Simulation summary

* marcasite-type RuSb₂ (Pnnm): r²SCAN+rVV10 bulk modulus K 131 GPa